Simulation summary

Ti6AlSi [P-6m2] by r²SCAN → ρ 4.44 g/cc, decomposition energy ΔEd (compound minus competing phases) 34 meV/atom, cohesive energy per atom 4.93 eV/atom, electronic density of states at the Fermi level N(EF) 0.61 per eV per atom
Ca4ZrTi3Ge4O20 [P-1], Ta on Zr's site by the study of a defect in HSE06 (with r2SCAN's lattice and size correction) → depth of the defect donor level from the conduction band edge (HSE06 hybrid functional) 0.65 eV, HSE06 energy separation between the deepest defect level and the nearest band edge 0.65 eV
SnAs2 [No. 205] by r2SCAN+rVV10, quasi-harmonic to first order → αV/3 at 300 K (r2SCAN) 12.2 10⁻⁶/K, r²SCAN mean coefficient of linear thermal expansion (CLTE) between 300 and 1000 K 13.1 10⁻⁶/K, r2SCAN-calculated mean Grüneisen constant at 300 K 1.40, (∂P/∂T)_V at 300 K (r2SCAN) 2.32 MPa/K
(1 1 0)-oriented RhLa16Si11 surface [No. 81] by r²SCAN → work function 3.08 eV
(1 3 0)-oriented BeNb4C2 surface [No. 63] by RPBE → DFT-RPBE adsorption energy E_ads of N -2.68 eV
(3 3 1)-oriented Heusler InPd2Lu surface [No. 225] by r²SCAN → surface energy σ 1.35 J/m2
(0001)-oriented kagome Sn2Fe3 surface [No. 166] by RPBE → DFT-RPBE adsorption energy E_ads of O -0.11 eV, RPBE-calculated adsorption energy E_ads for CO -1.28 eV, O adsorption energy minus CO adsorption energy (RPBE) 1.17 eV
BaMg2As2O8 [No. 148] by r²SCAN → shear modulus 47 GPa, Young's modulus 114 GPa
olivine-type Mn2SiS4 [Pnma] by r²SCAN → highest magnetic moment on any atom 4.34 μB, μ_0M_s 0.00 T, ferromagnetic stabilization energy relative to the lowest competing magnetic order -64 meV per magnetic atom
Pb3SrS4 [No. 123] by a fit to the RPA's screening (on r2SCAN's bands) → reciprocal screening length 1.20 Å⁻¹
Tb4Ag4Ga2Al6H [P2], no spin by r²SCAN → V/N 18.7 Å3/atom
Ta3C2 [No. 166], spin-paired calculation by r²SCAN → shear modulus 173 GPa, Young's modulus 432 GPa
Zn3Dy5 [No. 140] by r²SCAN (remark: 4f moments left out) → net magnetization 0.00 Bohr magnetons per atom
Cu3SbS3 [P212121] by HSE06 → net magnetization 0.00 Bohr magnetons per atom
Al4Cu3AgTe8 [No. 1] by HSE06 with spin-orbit coupling where it matters, averaged at 300 K, over all directions → HSE06 mean hole effective mass mh* 0.51 mₑ
CrFeY2O6 [No. 14] by r2SCAN+U → V/N 11.1 Å3/atom
Gd4O4(BO3)Cl [P21/c] by HSE06 → calculated bandgap energy 6.14 eV
(1 0 0)-oriented Ti8ON7 surface [No. 225] by r²SCAN → ΔE_H* (r2SCAN) -0.27 eV, r²SCAN adsorption energy of OH -1.532 eV, r²SCAN adsorption energy difference ΔE_H − ΔE_OH 1.26 eV
Ti15SbS32 [No. 166] by r²SCAN → bulk elastic modulus 52 GPa
TaLuO4 [No. 13], O_Lu by the study of a defect (r2SCAN, against HSE06's band edges) → E_f(defect) at EF = (EV + EC)/2 for the most favorable chemical potentials 4.25 eV
AgY3N [No. 221] by r²SCAN → shear modulus 47 GPa, Young's modulus 120 GPa
MgTe2O5 [No. 60] by r²SCAN → net magnetization 0.00 Bohr magnetons per atom
Ru4Bi3YO14 [No. 166], Va_O⁰, O-rich limit by r²SCAN → formation energy 2.98 eV
NiB2O4 [No. 15] by r2SCAN+U → ρ 4.46 g/cc, decomposition energy ΔEd (compound minus competing phases) -3 meV/atom